Computed values

When orthorhombic Y4PdAu3 (space group Pmm2) is calculated with r²SCAN, the Y 4d PDOS per atom integrated over occupied states is 2.1, the yttrium 4d band centre (filled states only, Fermi level at zero) is -2.35 eV, the Pd 4d PDOS per atom integrated over occupied states is 9.3, the palladium 4d band centre (filled states only, Fermi level at zero) is -3.33 eV, the Au 5d PDOS per atom integrated over occupied states is 9.5 and the gold 5d band centre (filled states only, Fermi level at zero) is -5.25 eV.